Calculated properties

When gaseous SnCl3(NiPr2) (name: trichloro(diisopropylamido)tin) is calculated with G0W0@ωB97X-D3(BJ)//ωB97X-D3(BJ) (remark: not checked against measurements), the vertical ionization energy from occupied level 26 (counted from the HOMO, degenerate levels as one) is 25.2 eV, the vertical ionization energy from occupied level 27 (counted from the HOMO, degenerate levels as one) is 25.5 eV and the vertical ionization energy from occupied level 28 (counted from the HOMO, degenerate levels as one) is 28.1 eV.